{"formula": "Ni₂VO₃(AsO₄)", "sg": "Cc", "xc": "r2SCAN+U", "maximum altermagnetic splitting ΔE_max [eV]": 0.14, "average altermagnetic (AM) splitting of opposite-spin bands [eV]": 0.033, "altermagnetic (AM) stabilisation energy ΔE = min(E_non-AM) − min(E_AM) [meV per magnetic atom]": 0.8}
{"formula": "BaCa₂LaMnFeNb₂O₁₂", "sg": "Cc", "xc": "r2SCAN", "maximum altermagnetic splitting ΔE_max [eV]": 0.33, "average altermagnetic (AM) splitting of opposite-spin bands [eV]": 0.079, "altermagnetic (AM) stabilisation energy ΔE = min(E_non-AM) − min(E_AM) [meV per magnetic atom]": 16.8}
{"formula": "calcite-type iron borate", "sg": "R3̄c", "xc": "r2SCAN+U", "maximum altermagnetic splitting ΔE_max [eV]": 0.37, "average altermagnetic (AM) splitting of opposite-spin bands [eV]": 0.059, "altermagnetic (AM) stabilisation energy ΔE = min(E_non-AM) − min(E_AM) [meV per magnetic atom]": 38.2}
{"formula": "AgFe₄F₁₄", "sg": "P2₁/c", "xc": "r2SCAN+U", "maximum altermagnetic splitting ΔE_max [eV]": 0.29, "average altermagnetic (AM) splitting of opposite-spin bands [eV]": 0.101, "altermagnetic (AM) stabilisation energy ΔE = min(E_non-AM) − min(E_AM) [meV per magnetic atom]": 7.8}
{"formula": "copper selenate", "sg": "Pnma", "xc": "r2SCAN+U+rVV10", "maximum altermagnetic splitting ΔE_max [eV]": 0.12, "average altermagnetic (AM) splitting of opposite-spin bands [eV]": 0.020, "altermagnetic (AM) stabilisation energy ΔE = min(E_non-AM) − min(E_AM) [meV per magnetic atom]": 1.3}
{"formula": "CuHgO₂", "sg": "I4₁/a", "xc": "r2SCAN+U", "maximum altermagnetic splitting ΔE_max [eV]": 0.30, "average altermagnetic (AM) splitting of opposite-spin bands [eV]": 0.077, "altermagnetic (AM) stabilisation energy ΔE = min(E_non-AM) − min(E_AM) [meV per magnetic atom]": 3.3}
{"formula": "lithium manganese(III) oxide", "sg": "I4₁/a", "xc": "r2SCAN+U", "maximum altermagnetic splitting ΔE_max [eV]": 0.48, "average altermagnetic (AM) splitting of opposite-spin bands [eV]": 0.157, "altermagnetic (AM) stabilisation energy ΔE = min(E_non-AM) − min(E_AM) [meV per magnetic atom]": 3.8}
{"formula": "CoTaO4", "sg": "I41md", "xc": "r2SCAN+U", "maximum altermagnetic splitting ΔE_max [eV]": 0.38, "average altermagnetic (AM) splitting of opposite-spin bands [eV]": 0.070}
{"formula": "V₂As₂O₇", "sg": "I4₁md", "xc": "r2SCAN+U", "maximum altermagnetic splitting ΔE_max [eV]": 0.02, "average altermagnetic (AM) splitting of opposite-spin bands [eV]": 0.007, "altermagnetic (AM) stabilisation energy ΔE = min(E_non-AM) − min(E_AM) [meV per magnetic atom]": 2.2}
{"formula": "Y₂Cu₂O₅", "sg": "I4₁/amd", "xc": "r2SCAN+U", "maximum altermagnetic splitting ΔE_max [eV]": 0.32, "average altermagnetic (AM) splitting of opposite-spin bands [eV]": 0.069, "altermagnetic (AM) stabilisation energy ΔE = min(E_non-AM) − min(E_AM) [meV per magnetic atom]": 8.7}
{"formula": "ZnMnO2", "sg": "Pna21", "xc": "r2SCAN+U", "maximum altermagnetic splitting ΔE_max [eV]": 0.11, "average altermagnetic (AM) splitting of opposite-spin bands [eV]": 0.014, "altermagnetic (AM) stabilisation energy ΔE = min(E_non-AM) − min(E_AM) [meV per magnetic atom]": 13.6}
{"formula": "BaMnO₂", "sg": "I4̄2d", "xc": "r2SCAN", "maximum altermagnetic splitting ΔE_max [eV]": 0.05, "average altermagnetic (AM) splitting of opposite-spin bands [eV]": 0.009, "altermagnetic (AM) stabilisation energy ΔE = min(E_non-AM) − min(E_AM) [meV per magnetic atom]": 18.3}
{"formula": "MnFe(PO₄)₂", "sg": "Pmc2₁", "xc": "r2SCAN+U", "maximum altermagnetic splitting ΔE_max [eV]": 0.13, "average altermagnetic (AM) splitting of opposite-spin bands [eV]": 0.015, "altermagnetic (AM) stabilisation energy ΔE = min(E_non-AM) − min(E_AM) [meV per magnetic atom]": 1.1}
{"formula": "BaCoRuO5", "sg": "P42/mmc", "xc": "r2SCAN", "maximum altermagnetic splitting ΔE_max [eV]": 0.57, "average altermagnetic (AM) splitting of opposite-spin bands [eV]": 0.142, "altermagnetic (AM) stabilisation energy ΔE = min(E_non-AM) − min(E_AM) [meV per magnetic atom]": 6.6}
{"formula": "iron(II) oxide", "sg": "C2/c", "xc": "r2SCAN+U", "maximum altermagnetic splitting ΔE_max [eV]": 0.24, "average altermagnetic (AM) splitting of opposite-spin bands [eV]": 0.037, "altermagnetic (AM) stabilisation energy ΔE = min(E_non-AM) − min(E_AM) [meV per magnetic atom]": 4.8}
{"formula": "Fe2O(AsO4)", "sg": "C2/c", "xc": "r2SCAN+U", "maximum altermagnetic splitting ΔE_max [eV]": 0.41, "average altermagnetic (AM) splitting of opposite-spin bands [eV]": 0.088}
{"formula": "V8Si3O16", "sg": "P-4m2", "xc": "r2SCAN+U", "maximum altermagnetic splitting ΔE_max [eV]": 0.27, "average altermagnetic (AM) splitting of opposite-spin bands [eV]": 0.044, "altermagnetic (AM) stabilisation energy ΔE = min(E_non-AM) − min(E_AM) [meV per magnetic atom]": 2.2}
{"formula": "Mn₂SeS", "sg": "P6̄m2", "xc": "r2SCAN", "maximum altermagnetic splitting ΔE_max [eV]": 1.12, "average altermagnetic (AM) splitting of opposite-spin bands [eV]": 0.213, "altermagnetic (AM) stabilisation energy ΔE = min(E_non-AM) − min(E_AM) [meV per magnetic atom]": 55.8}
{"formula": "MgMn2Se3", "sg": "P63/mcm", "xc": "r2SCAN", "maximum altermagnetic splitting ΔE_max [eV]": 1.04, "average altermagnetic (AM) splitting of opposite-spin bands [eV]": 0.165, "altermagnetic (AM) stabilisation energy ΔE = min(E_non-AM) − min(E_AM) [meV per magnetic atom]": 10.3}
{"formula": "copper oxysulfate", "sg": "I4₁/amd", "xc": "r2SCAN+U", "maximum altermagnetic splitting ΔE_max [eV]": 0.37, "average altermagnetic (AM) splitting of opposite-spin bands [eV]": 0.085, "altermagnetic (AM) stabilisation energy ΔE = min(E_non-AM) − min(E_AM) [meV per magnetic atom]": 3.6}
{"formula": "lanthanum ferrite perovskite", "sg": "Pnma", "xc": "r2SCAN+U", "maximum altermagnetic splitting ΔE_max [eV]": 0.09, "average altermagnetic (AM) splitting of opposite-spin bands [eV]": 0.012, "altermagnetic (AM) stabilisation energy ΔE = min(E_non-AM) − min(E_AM) [meV per magnetic atom]": 33.1}
{"formula": "Y₄MnFe₃O₁₂", "sg": "Pc", "xc": "r2SCAN", "maximum altermagnetic splitting ΔE_max [eV]": 0.11, "average altermagnetic (AM) splitting of opposite-spin bands [eV]": 0.012, "altermagnetic (AM) stabilisation energy ΔE = min(E_non-AM) − min(E_AM) [meV per magnetic atom]": 0.0}
{"formula": "CuF2·2H2O", "sg": "Pna21", "xc": "r2SCAN", "maximum altermagnetic splitting ΔE_max [eV]": 0.05, "average altermagnetic (AM) splitting of opposite-spin bands [eV]": 0.007, "altermagnetic (AM) stabilisation energy ΔE = min(E_non-AM) − min(E_AM) [meV per magnetic atom]": 0.5}
{"formula": "copper molybdate", "sg": "Pnma", "xc": "r2SCAN+U+rVV10", "maximum altermagnetic splitting ΔE_max [eV]": 0.07, "average altermagnetic (AM) splitting of opposite-spin bands [eV]": 0.015, "altermagnetic (AM) stabilisation energy ΔE = min(E_non-AM) − min(E_AM) [meV per magnetic atom]": -0.1}